| Compound | Space group | System | Functional | Result |
|---|---|---|---|---|
| (0 1 0) orthorhombic distrontium silicide surface | - | 7.7 Å thick film | DFT-PBE | average nearest-neighbor distance 3.059 Å; slab thickness between the outermost nuclei 6.510 Å; shortest interatomic distance d$_{min}$ 2.999 Å |
| ordered W$_{0.5}$Mo$_{0.5}$S$_2$ | Cm | two-dimensional (2D) nanosheet, N = 2 layers | PBE+D3(BJ) | average nearest-neighbor distance 2.403 Å; height difference Δz between the highest and lowest atoms 9.186 Å; average layer-to-layer distance 6.045 Å |